First-principles data

We ran DFT-PBE on LiCsH₄SO₅ (Cm) (+3% biaxial strain in the (001) plane, other dimensions held) and found that its average distance from each atom to its closest neighbor is 1.448 angstrom, its shortest Li–neighbor distance in the first coordination shell is 1.983 angstrom and its first-shell Li bond distance (max.) is 2.049 angstrom.